Simulation summary

We ran transition-state theory on PBE0-D3(BJ) on the gas-phase reaction Co(acac)3 + H2 → CoH(acac)2 + Hacac (acac: acetylacetonato) (remark: not checked against measurements; oxidative addition wasn't searched) and found that its log10 of the effective first-order rate constant in s⁻¹ for 100 Pa of coreactant at 200 °C is -12.4, its log10 of the effective first-order rate constant in s⁻¹ for 100 Pa of coreactant at 300 °C is -9.1 and its log10 of the effective first-order rate constant in s⁻¹ for 100 Pa of coreactant at 400 °C is -6.9.
We ran transition-state theory on CCSD(T)//PBE0-D3(BJ) on the gas-phase reaction SiMe3(NMe2) + NH3 → SiMe2(NH2)(NMe2) + CH4 (remark: not checked against measurements; the barrier from the reactants' complex may be much higher) and found that its log10 of the effective first-order rate constant in s⁻¹ for 100 Pa of coreactant at 200 °C is -22.1, its log10 of the effective first-order rate constant in s⁻¹ for 100 Pa of coreactant at 300 °C is -17.9 and its log10 of the effective first-order rate constant in s⁻¹ for 100 Pa of coreactant at 400 °C is -14.9.
When the gas-phase reaction Te(OiPr)2 + NH3 → Te(NH2)(OiPr) + iPrOH is calculated with transition-state theory on PBE0-D3(BJ) (remark: not checked against measurements; the barrier from the reactants' complex may be much higher), the log10 of the effective first-order rate constant in s⁻¹ for 100 Pa of coreactant at 200 °C is -5.6, the log10 of the effective first-order rate constant in s⁻¹ for 100 Pa of coreactant at 300 °C is -4.2 and the log10 of the effective first-order rate constant in s⁻¹ for 100 Pa of coreactant at 400 °C is -3.3.
We ran transition-state theory on ωB97M-V//PBE0-D3(BJ) on the gas-phase reaction Co(EtCp)2 + HF → Co(EtCp)F + EtCpH (remark: not checked against measurements; a ground state's spin is unsure; the products need a change of spin; the barrier from the reactants' complex may be much higher) and found that its log10 of the effective first-order rate constant in s⁻¹ for 100 Pa of coreactant at 200 °C is -5.7, its log10 of the effective first-order rate constant in s⁻¹ for 100 Pa of coreactant at 300 °C is -4.2 and its log10 of the effective first-order rate constant in s⁻¹ for 100 Pa of coreactant at 400 °C is -3.2.
We ran transition-state theory on r2SCAN-D4//PBE0-D3(BJ) on the gas-phase reaction ZnEt2 + NH3 → ZnEt(NH2) + C2H6 (remark: not checked against measurements; the barrier from the reactants' complex may be much higher) and found that its log10 of the effective first-order rate constant in s⁻¹ for 100 Pa of coreactant at 200 °C is -7.6, its log10 of the effective first-order rate constant in s⁻¹ for 100 Pa of coreactant at 300 °C is -5.8 and its log10 of the effective first-order rate constant in s⁻¹ for 100 Pa of coreactant at 400 °C is -4.5.
When the gas-phase reaction Fe(Me-amd)3 + H2O → Fe(OH)(Me-amd)2 + HMe-amd (Me-amd: N,N'-dimethylacetamidinato) is calculated with transition-state theory on ωB97M(2)//PBE0-D3(BJ) (remark: not checked against measurements; the saddle lies below the separated products; a ground state's spin is unsure; the barrier from the reactants' complex may be much higher), the log10 of the effective first-order rate constant in s⁻¹ for 100 Pa of coreactant at 200 °C is -0.1, the log10 of the effective first-order rate constant in s⁻¹ for 100 Pa of coreactant at 300 °C is 0.1 and the log10 of the effective first-order rate constant in s⁻¹ for 100 Pa of coreactant at 400 °C is 0.3.
When the gas-phase reaction Al(NMe2)3 + H2O → Al(NMe2)2(OH) + HNMe2 is calculated with transition-state theory on PBE0-D3(BJ) (remark: not checked against measurements; the saddle lies below the separated products; the reactants first form a complex; the barrier from the reactants' complex may be much higher), the log10 of the effective first-order rate constant in s⁻¹ for 100 Pa of coreactant at 400 °C is 6.8.
We ran transition-state theory on CCSD(T)//PBE0-D3(BJ) on the gas-phase reaction Mg(NEt2)2 + NH3 → Mg(NH2)(NEt2) + HNEt2 (remark: not checked against measurements; the saddle lies below the separated products; the reactants first form a complex; the barrier from the reactants' complex may be much higher) and found that its log10 of the effective first-order rate constant in s⁻¹ for 100 Pa of coreactant at 200 °C is 6.8, its log10 of the effective first-order rate constant in s⁻¹ for 100 Pa of coreactant at 300 °C is 6.0 and its log10 of the effective first-order rate constant in s⁻¹ for 100 Pa of coreactant at 400 °C is 5.4.